First-principles data

Q: What does RPA@r2SCAN give for CuRhAl₂ in P4/mmm (remark: doubtful: the cell and its end members may not have kept one structure)?
A: The mixing energy relative to RhAl and CuAl in the Pm-3m structure is -13.87 meV/atom.

Task: estimate the r2SCAN-L result for CuRh₃Al₄ in Im-3m (remark: doubtful: the cell and its end members may not have kept one structure).
Answer: mixing energy relative to RhAl and CuAl in the Pm-3m structure 3.696 meV/atom